First-principles data

Within r2SCAN+SOC, ordered Ga0.5Al1.5Se0.5Te2.5 (Pm, No. 6) (remark: doubtful: it includes the strain energy of another functional's geometry) is found to have an E_f of -0.5 eV/atom.
Within MACE-MPA-0 (machine-learned potential), In4GaAlP2As4 (P1, No. 1) is found to have an E_f of -0.3 eV/atom.
Within r2SCAN+D3(BJ), In2Ga4TeS3Se2 (Cm, No. 8) is found to have an E_f of -0.6 eV/atom.
SrCaPdGa (Amm2, No. 38) was studied in rMS-RPBEl (remark: doubtful: it includes the strain energy of another functional's geometry), where its E_f equals -0.5 eV/atom.
Within r2SCAN meta-GGA, La2SSe2 (Immm) is found to have an E_f of -2.3 eV/atom.
Within DFT-LDA, Cr2TiNbHf2N6 (C2) (remark: doubtful: it includes the strain energy of another functional's geometry) is found to have an E_f of -1.5 eV/atom.
ScTi (P-3m1) (2 + 2 superlattice) was studied in DFT (PBEsol), where its E_f equals 0.1 eV/atom.
Within DFT-LDA, In2Al5P3Bi4 (R3m, No. 160) is found to have an E_f of -0.1 eV/atom.
Within SCAN, RbKCsTiOF5 (Imm2, No. 44) (remark: doubtful: it includes the strain energy of another functional's geometry) is found to have an E_f of -3.2 eV/atom.
Within r2SCAN meta-GGA, SnSi5C6 (C222, No. 21) is found to have an E_f of -0.1 eV/atom.
Within r2SCAN meta-GGA, FeRu3Ga12 (Amm2) is found to have an E_f of -0.3 eV/atom.
Within optB88-vdW, BaMgSe2 (Cmcm, No. 63) (remark: doubtful: it includes the strain energy of another functional's geometry) is found to have an E_f of -1.7 eV/atom.